With HSEsol, we obtain for EuBi11O11(SO3)6F (P1) an E_f of -1.39 eV atom⁻¹.